DFT results

According to r²SCAN+D3(BJ), ordered In₀.₆Ga₀.₄P₀.₄Sb₀.₆ (space group C2) (remark: doubtful) has a one-third of the trace of the high-frequency dielectric tensor of 12.83 and a n∞ (orientational average) of 3.582.

At the HLE16 level, ordered Na₀.₅Li₀.₅InSe₂ (space group I4̄) shows a one-third of the trace of the high-frequency dielectric tensor of 4.280, a n∞ (orientational average) of 2.069 and a birefringence (ne − no) of 0.079.

At the DFT-PBEsol level, CuMgZnAlTe₄ (space group I4̄) shows a one-third of the trace of the high-frequency dielectric tensor of 8.513 and a n∞ (orientational average) of 2.918.

At the DFT-PBEsol level, Na₂Li₂ZrO₄ (space group C2/m) shows a one-third of the trace of the high-frequency dielectric tensor of 3.311 and a n∞ (orientational average) of 1.820.

According to AK13, Cd₂BeS₂Te (space group I4̄m2) has a one-third of the trace of the high-frequency dielectric tensor of 5.457 and a n∞ (orientational average) of 2.336.

At the DFT-PBEsol level, BaBi₂Al₂O₇ (space group R32) shows a one-third of the trace of the high-frequency dielectric tensor of 3.661, a n∞ (orientational average) of 1.913 and a birefringence (ne − no) of -0.134.

At the DFT-PBEsol level, MgZn2In2O6 (space group R3m) (+1% biaxial strain in the (11-20) plane) (remark: doubtful) shows a one-third of the trace of the high-frequency dielectric tensor of 4.714 and a n∞ (orientational average) of 2.171.

At the DFT-r2SCAN level, Na₂SnF₆ (space group P3̄1m) shows a one-third of the trace of the high-frequency dielectric tensor of 1.957, a n∞ (orientational average) of 1.399 and a birefringence (ne − no) of 0.002.

At the DFT-PBEsol level, SrAlInSnO₆ (space group R3) shows a one-third of the trace of the high-frequency dielectric tensor of 3.492, a n∞ (orientational average) of 1.869 and a birefringence (ne − no) of -0.191.

According to HLE16, ordered BeTe₀.₇₅Se₀.₂₅ (space group Amm2) has a one-third of the trace of the high-frequency dielectric tensor of 5.695 and a n∞ (orientational average) of 2.386.

At the DFT (LDA) level, Mg₃BeTe₄ (space group P4̄3m) shows a one-third of the trace of the high-frequency dielectric tensor of 6.147, a n∞ (orientational average) of 2.479 and a birefringence (ne − no) of 0.000.

According to DFT-PBEsol, ordered BeCdZn₀.₅Hg₀.₅S₃ (space group Cm) (+0.75% shear strain between [100] and [010]) (remark: doubtful) has a one-third of the trace of the high-frequency dielectric tensor of 6.561 and a n∞ (orientational average) of 2.562.